DFT results

Task: estimate the r²SCAN result for KPtO6I (P312, trigonal) (+0.75% (11-20) biaxial strain) (remark: without LO-TO splitting).
Answer: highest zone-center phonon frequency 666 cm⁻¹

Task: estimate the GGA-PBEsol result for Cs5RbAu2Br4 (C2, monoclinic) (remark: doubtful).
Answer: mean electron effective mass 0.58 electron masses

Task: estimate the OFR2 result for Y5SbP4 (Immm, orthorhombic) ([010]–[001] shear strain: +4.5%).
Answer: theoretical band gap 0.00 eV

Task: estimate the HSE06+D3 result for Be4TeS3 (Pm).
Answer: highest zone-centre vibration of the computed cell 658.3 cm⁻¹ and energy of mixing from BeTe and BeS in the R-3m structure 48.28 meV/atom

Q: What does GGA-PBEsol give for CsNa2F3 (Immm)?
A: The mean electronic relative permittivity is 2.164 and the long-wavelength refractive index (mean over directions) is 1.471.

Task: estimate the HISS result for Mn2OsC6As6 (P-31m, trigonal).
Answer: net magnetic moment 0.67 μB per atom

Q: What does r²SCAN give for Au3Ag (Cmmm, orthorhombic)?
A: The density of states within about 0.2 eV of the Fermi level is 0.281 states/eV per atom, the mean Fermi velocity is 12.56 10⁵ m/s, the Drude plasma energy (mean over directions) is 8.701 eV and the resistivity times mean free path, ρλ (mean over directions) is 9.063 10⁻¹⁶ Ω m².

Q: What does MS2 give for Hf5Hg (P4/mmm)?
A: The theoretical band gap is 0.00 eV.

Q: What does HSE give for TaV3O10 (P1, triclinic)?
A: The mean distance from V to its 6 nearest neighbours is 1.921 Å.

Task: estimate the HSE result for BeGaAlSe4 (I-4).
Answer: theoretical smallest direct gap 2.799 eV

Q: What does GGA-PBEsol give for RbIF (I4/mmm, tetragonal) (fixed CsIF cell)?
A: The lowest optical phonon at the zone centre (negative if imaginary) is 23.07 cm⁻¹.

Task: estimate the MN15 result for Te2Se (R3m) (at 1.5 GPa).
Answer: theoretical smallest direct gap 1.802 eV

Task: estimate the GGA-PBEsol result for PtCu3 (Pm-3m, cubic) (at a pressure of 3 GPa) (remark: without LO-TO splitting).
Answer: highest zone-center phonon frequency 249 cm⁻¹

Task: estimate the r²SCAN result for BaMgCu2P2 (P-3m1, trigonal) (+1% (11-20) biaxial strain).
Answer: density of states within about 0.2 eV of the Fermi level 0.088 states/eV per atom, energy relative to the unstrained cell 1.810 meV/atom and mean in-plane stress, positive in tension 1.506 GPa

Q: What does PET-OMat-S (machine-learned potential) give for CaScLi2Ga2 (P-3m1, trigonal) (+1.5% (0001) biaxial strain)?
A: The energy relative to the unstrained cell is 2.968 meV/atom and the mean in-plane stress, positive in tension is 1.470 GPa.

Task: estimate the r²SCAN result for BaCdS2O8 (R-3).
Answer: volume 13.6 Å³ per atom